Calculated properties

According to LC-ωPBE, a Si DB backed by three Si atoms near the Si(001)/HfSiO4 interface (0.5 Å into the Si from interface 2, the lower (001) face of Si against HfSiO4, total charge 0, reaction: Si• + H2O → Si-OH + H) (remark: one path at one site in one model; the released atom ends up bonded, not free; an end point may not be fully relaxed; more than one step, with one saddle converged; not checked against measurements) has a transition-state energy relative to the isolated neutral dangling bond and gas-phase H2O of 0.97 eV.